Calculated properties

* tetragonal Bi4 K1 Rb1 (space group I-4m2): PBE+D4 (remark: doubtful: it includes the strain energy of another functional's geometry) energy of mixing from KBi2 and RbBi2 in the Fd-3m structure 1.462 meV/atom